DFT results

[BLYP] cubic perovskite silver tantalate: electron effective mass = 0.35 m_0
[DFT (PBEsol)] cubic perovskite potassium niobate, at 12 GPa: electron effective mass = 0.37 m_0
[DFT (PBEsol)] CsRbSn2O3 [R-3m], +1.2% shear strain between [1-100] and [0001]: electron effective mass = 0.28 m_0
[TASK] RbYBiH [R3m]: electron effective mass = 1.50 m_0